monoclinic HfO2, tin–barium defect pair (Sn_Hf–Ba_Hf) | HSE (remark: the host may rearrange around Ba_Hf–Sn_Hf(+1); a lower state of Ba_Hf–Sn_Hf(+1) may be missing; the host may rearrange around Ba_Hf–Sn_Hf(0)) | trap level Et − Ev (+1/0): 0.69 eV | trap depth Ec − Et (+1/0): 5.00 eV
BaLa2O4 in #227, magnesium replacing lanthanum | r2SCAN with HSE06 band edges | trap level Et − Ev (+1/−1): 1.11 eV | trap depth Ec − Et (+1/−1): 3.72 eV
NdMoO4Br in P-1, F on O's site, site 2i at 0.19 0.43 0.7 | r2SCAN with HSE06 band edges (remark: 4f levels left out) | trap level Et − Ev (+1/0): 2.08 eV | trap depth Ec − Et (+1/0): 0.98 eV
hexagonal Li3P, lithium interstitial | DD-RSH-CAM | trap level Et − Ev (+1/0): 1.65 eV | trap depth Ec − Et (+1/0): 0.04 eV
half-Heusler TmPtSb, thulium-site vacancy | r2SCAN with HSE06 band edges (remark: 4f levels left out) | trap level Et − Ev (0/−1): 0.01 eV | trap depth Ec − Et (0/−1): 0.60 eV | trap level Et − Ev (−1/−2): 0.06 eV | trap depth Ec − Et (−1/−2): 0.55 eV | trap level Et − Ev (−2/−3): 0.13 eV | trap depth Ec − Et (−2/−3): 0.48 eV
2H-MoS2, titanium–nitrogen defect pair (Ti_Mo–N_S) | r²SCAN | trap level Et − Ev (−1/−2): 0.67 eV
chalcopyrite CuGaSe2 in #122, gallium-site vacancy | r2SCAN with HSE06 band edges (remark: further charges may be stable) | trap level Et − Ev (0/−1): 0.03 eV | trap depth Ec − Et (0/−1): 1.32 eV | trap level Et − Ev (−1/−2): 0.33 eV | trap depth Ec − Et (−1/−2): 1.02 eV | trap level Et − Ev (−2/−3): 0.63 eV | trap depth Ec − Et (−2/−3): 0.72 eV
HfSiO4 in #141, hydrogen–boron defect pair (H_i–B_Si) | PBE0 | trap level Et − Ev (+1/0): 0.98 eV | trap level Et − Ev (0/−2): 6.16 eV
Rh2O3(II)-type In2O3, carbon replacing oxygen, site 8d at 0.15 0.39 0.4 | DD-RSH-CAM (remark: further charges may be stable) | trap level Et − Ev (+4/+3): 3.14 eV | trap depth Ec − Et (+4/+3): 0.22 eV | trap level Et − Ev (+3/+2): 3.24 eV | trap depth Ec − Et (+3/+2): 0.12 eV | trap level Et − Ev (+2/+1): 3.31 eV | trap depth Ec − Et (+2/+1): 0.06 eV
LiBO2 in #122, hydrogen interstitial | DD-RSH-CAM | trap level Et − Ev (+1/−1): 6.79 eV | trap depth Ec − Et (+1/−1): 4.90 eV
Sr5Ge2N6 in #15, strontium-site vacancy, site 8f at 0.16 0.41 0.72 | HSE (remark: further charges may be stable) | trap level Et − Ev (−1/−2): 0.70 eV | trap depth Ec − Et (−1/−2): 1.81 eV
Y2Mo3O12 in #113, oxygen-site vacancy, site 8f at 0.04 0.81 0.1 | r2SCAN with HSE06 band edges (remark: further charges may be stable) | trap level Et − Ev (+2/+1): 3.32 eV | trap depth Ec − Et (+2/+1): 1.70 eV | trap level Et − Ev (+1/0): 4.01 eV | trap depth Ec − Et (+1/0): 1.01 eV
ScAlTeO6 in #163, aluminum-site vacancy | HSE (remark: further charges may be stable) | trap level Et − Ev (+2/+1): 1.08 eV | trap depth Ec − Et (+2/+1): 4.21 eV | trap level Et − Ev (+1/−1): 1.47 eV | trap depth Ec − Et (+1/−1): 3.82 eV | trap level Et − Ev (−1/−3): 1.95 eV | trap depth Ec − Et (−1/−3): 3.34 eV
ScSb3Te6 in #166, nitrogen replacing tellurium, site 9e at 0.5 0 0 | r2SCAN+rVV10 with HSE06 band edges | trap level Et − Ev (0/−1): 0.00 eV | trap depth Ec − Et (0/−1): 0.98 eV
GaGeTe in R-3m, Br on Te's site | r2SCAN+rVV10 with HSE06 band edges (remark: further charges may be stable) | trap level Et − Ev (+1/−1): 0.71 eV | trap depth Ec − Et (+1/−1): 0.18 eV
CuGa3As2Te2 in #115, silicon replacing gallium, site 1d at 0 0 0.5 | DD-RSH-CAM | trap level Et − Ev (+1/0): 1.15 eV | trap depth Ec − Et (+1/0): 0.00 eV
HfZrO4 in #7, oxygen–oxygen defect pair (O_i–O_i), an ordered alloy | PBE0 | trap level Et − Ev (+2/0): 1.47 eV
Sr2Sb2O2Se3 in #12, nitrogen replacing selenium, site 4i at 0.37 0 0.3 | r2SCAN with HSE06 band edges (remark: By its imaginary polar vibration the perfect crystal would distort at 0 K, and these numbers are for the undistorted form) | trap level Et − Ev (0/−1): 0.00 eV | trap depth Ec − Et (0/−1): 1.16 eV
antiperovskite K3OI, antisite iodine on the oxygen sublattice | r2SCAN+rVV10 with HSE06 band edges | trap level Et − Ev (+1/0): 2.30 eV | trap depth Ec − Et (+1/0): 0.08 eV
Rb2Na3ReO6 in #12, cobalt replacing rhenium | r2SCAN with HSE06 band edges (remark: further charges may be stable) | trap level Et − Ev (+1/0): 1.57 eV | trap depth Ec − Et (+1/0): 1.97 eV | trap level Et − Ev (0/−2): 2.64 eV | trap depth Ec − Et (0/−2): 0.90 eV
Y2(CO3)3 in #199, cobalt replacing yttrium | r2SCAN with HSE06 band edges (remark: further charges may be stable) | trap level Et − Ev (0/−1): 2.72 eV | trap depth Ec − Et (0/−1): 5.01 eV | trap level Et − Ev (−1/−2): 6.41 eV | trap depth Ec − Et (−1/−2): 1.32 eV
β-Si3N4 in #176, hafnium replacing silicon | r²SCAN (remark: some electrons of Hf_Si(-2) may be the host's own) | trap level Et − Ev (−1/−2): 4.46 eV
BaSc2Te4 in #62, scandium interstitial | HSE (remark: further charges may be stable) | trap level Et − Ev (+3/+2): 0.36 eV | trap depth Ec − Et (+3/+2): 0.68 eV | trap level Et − Ev (+2/+1): 1.00 eV | trap depth Ec − Et (+2/+1): 0.04 eV
Ba3ZnON2 in #123, antisite nitrogen on the oxygen sublattice | r2SCAN with HSE06 band edges | trap level Et − Ev (0/−1): 0.00 eV | trap depth Ec − Et (0/−1): 1.29 eV